{"compound": "polar Pca2₁ phase of HfO2 with 6.25 cat.% La and 6.25 cat.% Nb", "system": "(001)-oriented film, ε = +2% (biaxial), one Hf28La2Nb2O64 special quasirandom structure, monodomain, x1 along the long cell axis, x3 along P referenced to fluorite", "method": "r2SCAN+rVV10", "remark": "not checked against measurements", "piezoelectric constant d33,f of a clamped film (along its normal) [pm/V]": -7.09}
{"compound": "wurtzite ZnO with Mg on 50% of the cation sites", "system": "(0001) film at +1% biaxial strain, one quasi-random Zn24Mg24O48 cell, single domain", "method": "r2SCAN+rVV10", "remark": "this method missed its lab check", "piezoelectric constant d33,f of a clamped film (along its normal) [pm/V]": 11.39}
{"compound": "Pca2₁ ZrO2 with 6.25% Ge on the cation sites", "system": "(111)-oriented film, ε = -1% (biaxial), one Zr30Ge2O64 special quasirandom structure, monodomain, x1 along the long cell axis, x3 along P referenced to fluorite", "method": "DFT (LDA)", "remark": "not checked against measurements", "piezoelectric constant d33,f of a clamped film (along its normal) [pm/V]": -4.03}
{"compound": "polar orthorhombic (Pca21) HfO2 with Ca on 3.12% of the cation sites and compensating vacancies on 1.56% of the O sites", "system": "(001)-oriented film, ε = -3% (biaxial), one Hf31CaO63 special quasirandom structure, monodomain, x1 along the long cell axis, x3 along P referenced to fluorite", "method": "DFT (LDA)", "remark": "not checked against measurements; functionals disagree widely", "piezoelectric constant d33,f of a clamped film (along its normal) [pm/V]": -1.31}
{"compound": "polar orthorhombic (Pca21) Hf0.5Zr0.5O2 with B on 6.25% of the cation sites and compensating vacancies on 1.56% of the O sites", "system": "stress-free, one quasi-random Hf15Zr15B2O63 cell, single domain, axis 1 the long one and 3 along the polarization as counted from fluorite", "method": "DFT (LDA)", "remark": "not checked against measurements", "piezoelectric constant d33,f of a clamped film (along c) [pm/V]": -3.43}
{"compound": "Zn and Ti co-doped wurtzite AlN (8.33% and 8.33% of cation sites, respectively)", "system": "(0001) film, equibiaxial strain +2%, one SQS realization (Al40Zn4Ti4N48), single polarization domain", "method": "DFT (r2SCAN)", "remark": "the same calculation in r2SCAN+rVV10 missed its lab check", "piezoelectric constant d33,f of a clamped film (along its normal) [pm/V]": 7.88}
{"compound": "polar orthorhombic (Pca21) Hf0.5Zr0.5O2 with Ca on 3.12% of the cation sites and compensating vacancies on 1.56% of the O sites", "system": "(111)-oriented film, ε = +1% (biaxial), one Zr16Hf15CaO63 special quasirandom structure, monodomain, x1 along the long cell axis, x3 along P referenced to fluorite", "method": "DFT (PBEsol)", "remark": "not checked against measurements", "piezoelectric constant d33,f of a clamped film (along its normal) [pm/V]": -1.20}
{"compound": "Mg and Zr co-doped wurtzite AlN (16.7% and 16.7% of cation sites, respectively)", "system": "(0001) film, equibiaxial strain +3%, one SQS realization (Al32Mg8Zr8N48), single polarization domain", "method": "r2SCAN+rVV10", "remark": "this method missed its lab check", "piezoelectric constant d33,f of a clamped film (along its normal) [pm/V]": 21.30}
{"compound": "polar orthorhombic (Pca21) Hf0.5Zr0.5O2 with uncompensated vacancies on 3.12% of the O sites", "system": "(111) film at -2% biaxial strain, one quasi-random Hf16Zr16O62 cell, single domain, axis 1 the long one and 3 along the polarization as counted from fluorite", "method": "DFT (r2SCAN)", "remark": "not checked against measurements", "piezoelectric constant d33,f of a clamped film (along its normal) [pm/V]": -3.95}
{"compound": "polar orthorhombic (Pca21) Hf0.5Zr0.5O2 with Al on 12.5% of the cation sites and F on 6.25% of the anion sites", "system": "σ = 0, Hf14Zr14Al4O60F4 SQS (one configuration), monodomain, direction 1 = longest axis, direction 3 = +P defined from the fluorite structure", "method": "r2SCAN+rVV10", "remark": "not checked against measurements; a more distorted form of the stress-free polar phase is lower", "piezoelectric constant d33,f of a clamped film (along c) [pm/V]": -4.55}
{"compound": "polar orthorhombic (Pca21) ZrO2 with Sr on 6.25% of the cation sites and compensating vacancies on 3.12% of the O sites", "system": "(111) film at -2% biaxial strain, one quasi-random Zr30Sr2O62 cell, single domain, axis 1 the long one and 3 along the polarization as counted from fluorite", "method": "DFT (PBEsol)", "remark": "not checked against measurements; functionals disagree widely", "piezoelectric constant d33,f of a clamped film (along its normal) [pm/V]": -6.60}
{"compound": "polar orthorhombic (Pca21) ZrO2 with N on 3.12% of the anion sites and compensating vacancies on 1.56% of the O sites", "system": "(001) film at -2% biaxial strain, Zr32O61N2 cell, single domain, axis 1 the long one and 3 along the polarization as counted from fluorite", "method": "r2SCAN+rVV10", "remark": "not checked against measurements; functionals disagree widely", "piezoelectric constant d33,f of a clamped film (along its normal) [pm/V]": -1.46}